First-principles data

Ba5As2P [Ama2, no. 40] by r2SCAN -> mean distance from P to its 7 nearest neighbours 3.372 Å